Simulation summary

gaseous Ru(allyl)2(cod) (cod: 1,5-cyclooctadiene) was studied in PBE0-D3(BJ), where its smallest Ru-C interatomic distance, central atom to ligand equals 2.168 Å, its longest Ru–C distance from central atom to ligand equals 2.249 Å, its q(Ru) of the central atom, IAO equals 0.79 e and its q_Bader(Ru), central atom equals 0.73 e.
gaseous Ru(PhEt)(chd) (name: (1,3-cyclohexadiene)(ethylbenzene)ruthenium) was studied in ωB97X-D3(BJ), where its minimum Ru–C distance between central atom and ligand equals 2.114 Å, its longest centre–ligand distance r_max(Ru–C) equals 2.233 Å and its PhEt-Ru-chd angle equals 176 degrees.
Within PBE0-D3(BJ), gaseous RuCpMe(CO)2 is found to have a smallest Ru-C interatomic distance, central atom to ligand of 1.852 Å, a longest Ru–C distance from central atom to ligand of 2.269 Å, a q(Ru) of the central atom, IAO of 0.65 e and a q_Bader(Ru), central atom of 0.78 e.
gaseous Ru(dmp)3 (dmp: 3-dimethylaminopropyl) was studied in PBE0-D3(BJ), where its smallest Ru-C interatomic distance, central atom to ligand equals 2.057 Å, its longest Ru–C distance from central atom to ligand equals 2.073 Å, its smallest Ru-N interatomic distance, central atom to ligand equals 2.454 Å, its longest Ru–N distance from central atom to ligand equals 2.486 Å, its q(Ru) of the central atom, IAO equals 0.72 e and its q_Bader(Ru), central atom equals 0.88 e.
Within ωB97X-D3(BJ), gaseous Ru(MeCp)(dmpd)⁺ (doublet, cation of: (2,4-dimethylpentadienyl)(methylcyclopentadienyl)ruthenium) is found to have a minimum Ru–C distance between central atom and ligand of 2.172 Å, a longest centre–ligand distance r_max(Ru–C) of 2.247 Å and a MeCp-Ru-dmpd angle of 164 degrees.
Within PBE0-D3(BJ), gaseous Ru(C2H5)Cp(CO)2 is found to have a distance from the Ru centre to the nearest C ligand atom of 1.852 Å, a longest Ru–C distance, centre to ligand of 2.277 Å, a partial charge on the central Ru from intrinsic atomic orbitals of 0.64 e and a net Bader charge on the Ru center of 0.78 e.
Within ωB97X-D3(BJ), gaseous Ru(C4H6)(CO)3⁺ (doublet, cation of: (butadiene)tricarbonylruthenium) is found to have a minimum Ru–C distance between central atom and ligand of 1.946 Å, a longest centre–ligand distance r_max(Ru–C) of 2.289 Å, a C–Ru–C angle of 94 degrees, a smallest C-Ru-C4H6 angle of 104 degrees and a largest C-Ru-C4H6 angle of 130 degrees.
Within ωB97X-D3(BJ), gaseous Ru(CO)2(CNMe) (name: dicarbonyl(methyl isocyanide)ruthenium) is found to have a minimum Ru–C distance between central atom and ligand of 1.788 Å, a longest centre–ligand distance r_max(Ru–C) of 2.024 Å, a C-Ru-C bond angle (min.) of 87 degrees and a maximum C–Ru–C valence angle of 175 degrees.
gaseous Ru(CO)3(NH3)⁺ (doublet, cation of: amminetricarbonylruthenium) was studied in ωB97X-D3(BJ), where its minimum Ru–C distance between central atom and ligand equals 1.911 Å, its longest centre–ligand distance r_max(Ru–C) equals 1.990 Å, its Ru–N distance equals 2.194 Å, its C-Ru-C bond angle (min.) equals 89 degrees, its maximum C–Ru–C valence angle equals 178 degrees and its smallest angle subtended at ruthenium by its carbon and nitrogen neighbours equals 91 degrees.
gaseous Ru(C6H6)(cod)⁻ (doublet, anion of: (benzene)(1,5-cyclooctadiene)ruthenium) was studied in ωB97X-D3(BJ) (remark: the ion is at best metastable), where its minimum Ru–C distance between central atom and ligand equals 2.081 Å, its longest centre–ligand distance r_max(Ru–C) equals 2.594 Å and its C6H6-Ru-cod angle equals 176 degrees.
Within ωB97X-D3(BJ), gaseous Ru(CO)4(OH2)⁻ (doublet, in loosely held pieces, anion of: aquatetracarbonylruthenium) is found to have a shortest Ru–C interatomic distance of 1.860 Å.
gaseous Ru(MeCp)(dmpd) (dmpd: 2,4-dimethylpentadienyl) was studied in PBE0-D3(BJ), where its smallest Ru-C interatomic distance, central atom to ligand equals 2.147 Å, its longest Ru–C distance from central atom to ligand equals 2.233 Å, its q(Ru) of the central atom, IAO equals 0.66 e and its q_Bader(Ru), central atom equals 0.68 e.